r2SCAN meta-GGA run on Mg3IrPd2 (Cmmm) finished: states at Fermi level with spin-orbit coupling = 0.22 per eV per atom
r²SCAN+rVV10 run on La5Sn2Se2 (Cmce) finished: states at Fermi level with spin-orbit coupling = 0.65 per eV per atom
r2SCAN meta-GGA run on Hf3NiCu2Al3 (P-62m) finished: states at Fermi level with spin-orbit coupling = 0.39 per eV per atom, cohesive energy with spin-orbit coupling = 5.12 eV/atom
r2SCAN meta-GGA run on Sc3Rh2PdSn3 (P-62m) finished: states at Fermi level with spin-orbit coupling = 0.25 per eV per atom
r2SCAN meta-GGA run on MgHfGa (P63/mmc) finished: states at Fermi level with spin-orbit coupling = 0.29 per eV per atom
r2SCAN meta-GGA run on Sc3Ir2In4 (P-6) finished: states at Fermi level with spin-orbit coupling = 0.40 per eV per atom
r²SCAN+rVV10 run on Y6BiSb3As2 (C2/m) finished: states at Fermi level with spin-orbit coupling = 0.13 per eV per atom
r2SCAN meta-GGA run on Y5Sn11 (Immm) finished: states at Fermi level with spin-orbit coupling = 0.41 per eV per atom
r2SCAN meta-GGA run on HfFe3Ge2 (P63/mmc) finished: states at Fermi level with spin-orbit coupling = 0.56 per eV per atom
r2SCAN meta-GGA run on BaMg4Sn2 (P42/mnm) finished: states at Fermi level with spin-orbit coupling = 0.40 per eV per atom
r2SCAN meta-GGA run on Hf3FeB7 (Cmcm) finished: states at Fermi level with spin-orbit coupling = 0.27 per eV per atom, cohesive energy with spin-orbit coupling = 6.84 eV/atom
r2SCAN meta-GGA run on Pd4Cu5Au2 (C2/m) finished: states at Fermi level with spin-orbit coupling = 0.34 per eV per atom
r2SCAN meta-GGA run on HfZrFeCo (F-43m) finished: states at Fermi level with spin-orbit coupling = 0.45 per eV per atom, cohesive energy with spin-orbit coupling = 5.45 eV/atom
r2SCAN meta-GGA run on AcMg2Pt (Cmcm) finished: states at Fermi level with spin-orbit coupling = 0.47 per eV per atom
r2SCAN meta-GGA run on Sr2Rh4GeBi3 (P-4m2) finished: states at Fermi level with spin-orbit coupling = 0.62 per eV per atom
r2SCAN meta-GGA run on FeCo2Ir9 (P4/mmm) finished: states at Fermi level with spin-orbit coupling = 0.84 per eV per atom, cohesive energy with spin-orbit coupling = 5.96 eV/atom